Sr3Ca3RhPd2 (P-62m), interstitial H
functional: r2SCAN
interstitial hydrogen binding energy: 0.81 eV
relaxation volume of one H interstitial: 1.8 Å3
change in total magnetic moment of the cell on adding one H atom: 0.00 μ_B